Q: What does r2SCAN meta-GGA give for KCuZnTiSe3S (space group Ama2)?
A: The modulus of rigidity is 10 GPa and the Young's modulus of elasticity is 26 GPa.